DFT results

formula & space group & case & theory & result \\
\hline
Ga$_2$Au$_5$Ba & Immm & - & r²SCAN & calculated energy gap including spin-orbit interaction 0.00 eV \\
Ni$_2$CaSi$_2$ & I4/mmm & - & r²SCAN & shortest Ni–Si distance 2.29 Å; shortest Ca–Si distance 3.07 Å \\
Rh$_4$LaGe$_6$ & I$\bar{4}$2m & - & r²SCAN & interband part of Im ε(ω) at a photon energy of 3 eV 19; interband part of Im ε(ω) at a photon energy of 5 eV 10 \\
Al$_4$Mg$_2$Ca$_3$ & C2/m & - & r²SCAN & σ$_{abs}$/V for a small spherical nanoparticle in water at λ = 400–700 nm 15 μm²/μm³; σ$_{abs}$/V for a small spherical nanoparticle in water at λ = 700–1350 nm 3.3 μm²/μm³ \\
Hf2NiAl3 & R-3m & - & r²SCAN & G 104 GPa; tensile modulus 251 GPa; Poisson's ratio (μ) 0.20; crystal density 8.53 g/cc; bulk modulus under hydrostatic loading 140 GPa; universal anisotropy 0.01 \\
ZrNi$_2$Sb & P6$_3$/mmc & antimony-121 Mössbauer spectra & r²SCAN & isomer shift (IS) at the Sb site relative to InSb 3.27 mm/s; Sb quadrupole interaction eQV_zz -0.82 mm/s; electric field gradient V$_{zz}$ at Sb 1.87 ×10²¹ V/m²; quadrupole asymmetry parameter for antimony 0.00 \\
RhScP & P$\bar{6}$2m & - & r²SCAN & D(E$_F$) 0.62 per eV per atom \\
Ni4Rh2Pt3 & C2/m & - & r²SCAN & Fermi-level density of states g(E$_F$) in the presence of SOC 0.97 per eV per atom; binding energy per atom relative to free atoms (SOC included) 4.97 eV per atom \\
PbCdSe$_2$O$_8$ & R$\bar{3}$ & - & r²SCAN & 6s orbital population per Pb atom (occupied states) 2.0; occupied Pb 6s band center relative to the valence band maximum -5.19 eV; 6p orbital population per Pb atom (occupied states) 0.8; occupied Pb 6p band center relative to the valence band maximum -2.55 eV; 4d orbital population per Cd atom (occupied states) 9.9; occupied Cd 4d band center relative to the valence band maximum -5.56 eV \\
Ni2Ta9S6 & P-62m & - & r²SCAN & 3d orbital population per Ni atom (occupied states) 8.7; occupied Ni 3d band center relative to the Fermi level -2.91 eV; 5d orbital population per Ta atom (occupied states) 4.1; occupied Ta 5d band center relative to the Fermi level -3.02 eV; 3p orbital population per S atom (occupied states) 4.4; occupied S 3p band center relative to the Fermi level -5.22 eV \\
Cr$_2$MgO$_6$ & C2/m & - & r2SCAN+U & magnetization M 0.00 Bohr magnetons per atom \\
Na2PaBr6 & P-31c & - & r2SCAN+rVV10 & mean Bader atomic volume of sodium 9.5 Å3; mean Bader atomic volume of protactinium 20.7 Å3; mean Bader atomic volume of bromine 41.1 Å3 \\
PuPb$_2$TlBr$_8$ & P2/m & - & r2SCAN+U & magnitude of the Pu spin magnetic moment with spin-orbit coupling 4.64 μB; total spin moment (SOC included) 4.85 μB per formula unit \\
BiVO$_5$P & P$\bar{1}$ & - & r2SCAN+U shifted to the HSE06 gap & static refractive index n(0) 2.04; electronic dielectric constant 4.15; 589 nm refractive index 2.21; double refraction at long wavelengths 0.096; birefringence at a wavelength of 589 nm 0.230; direct optical absorption onset E$_{onset}$ at 1 μm⁻¹ 2.26 eV \\
Ag$_4$PdSc$_5$ & P4/mmm & - & r²SCAN & D(E$_F$) 0.66 per eV per atom \\
Ba$_2$O$_2$F$_6$ & P$\bar{1}$ & - & r²SCAN & 24 component of the elastic stiffness tensor in Voigt notation -14.5 GPa; 25 component of the elastic stiffness tensor in Voigt notation -1.4 GPa; 26 component of the elastic stiffness tensor in Voigt notation 1.9 GPa; 34 component of the elastic stiffness tensor in Voigt notation -11.5 GPa; 35 component of the elastic stiffness tensor in Voigt notation -0.2 GPa; 36 component of the elastic stiffness tensor in Voigt notation -0.3 GPa \\